According to PBEsol, Ge1 Hf1 O6 Zn2 (space group R3, No. 146) has a heat of formation of -2.18 eV/atom.
According to PBEsol, Al2 N5 Sc3 (space group Immm, No. 71) has a heat of formation of -1.73 eV/atom.
According to PBE+U, Bi2 Mn1 O4 (space group P4/ncc, No. 130) has a heat of formation of -1.68 eV/atom.
At the LDA level, Ba2 O9 Sn3 Sr1 (space group Cmmm, No. 65) (remark: doubtful: it includes the strain energy of another functional's geometry) shows a heat of formation of -2.58 eV/atom.
At the PBE+U level, Ge4 O14 Pb3 V2 (space group P321, No. 150) shows a heat of formation of -2.00 eV/atom.
According to PET-OMat-S (machine-learned potential), H1 Mo1 Zr1 (space group Amm2, No. 38) has a heat of formation of -0.07 eV/atom.
According to r²SCAN, Gd1 Ni2 (space group Fd$\bar{3}$m, No. 227) (remark: doubtful: it includes the strain energy of another functional's geometry) has a heat of formation of -0.33 eV/atom.
At the PET-MAD-S 1.6+D3(BJ) (machine-learned potential) level, F2 P1 Rb5 (space group P4/mmm, No. 123) shows a heat of formation of -1.55 eV/atom.